{"formula": "ZrH3", "sg": "No. 160", "xc": "DFT (r2SCAN)", "magnetic moment [μB/atom]": 0.0}
{"formula": "Al2SeO6", "sg": "No. 150", "xc": "DFT (r2SCAN)", "magnetic moment [μB/atom]": 0.0}
{"formula": "Cu3O4", "sg": "No. 14", "xc": "r²SCAN+U", "formation energy [eV/atom]": -0.6}
{"formula": "La4ThPo5", "sg": "No. 87", "xc": "DFT (r2SCAN)", "density [g/cm³]": 8.43, "energy above competing phases [meV/atom]": 70, "cohesive energy [eV/atom]": 4.57, "states at Fermi level [per eV per atom]": 0.81}
{"formula": "ZnBeSe2", "sg": "I-42d", "case": "temperature: 300", "xc": "Boltzmann equation in r²SCAN+rVV10", "mean lattice thermal conductivity at 300 K by the Boltzmann equation in r2SCAN [W/(m K)]": 18.53, "lattice thermal conductivity in r2SCAN with dispersion forces at 300 K in the worst direction [W/(m K)]": 18.2, "ratio of the best direction's lattice thermal conductivity to the worst's at 300 K by the Boltzmann equation in r2SCAN": 1.03, "mean width of the phonons, as a share of their frequency, at 300 K by the Boltzmann equation in r2SCAN [%]": 0.50, "share of the lattice thermal conductivity that is tunnelling between modes at 300 K by the Boltzmann equation in r2SCAN [%]": 1.00}
{"formula": "MgHfS3", "sg": "No. 148", "xc": "r²SCAN+rVV10", "magnetic moment [μB/atom]": 0.0}
{"formula": "alpha-Fe2O3", "case": "gap: own, wavelength: 193, thickness: 500", "xc": "r²SCAN+U with independent particles and r²SCAN+U's gap, at long wavelengths", "long-wave refractive index by independent particles": 2.53, "long-wave birefringence by independent particles": 0.152, "experiment": "refractive index = 3.22 (hematite, at 589 nm), size of the birefringence = 0.28 (hematite, at 589 nm, approximate)"}
{"formula": "pyrochlore Y2Ge2O7", "sg": "Fd-3m", "case": "(211) surface", "xc": "DFT (r2SCAN)", "surface energy [J/m2]": 1.8}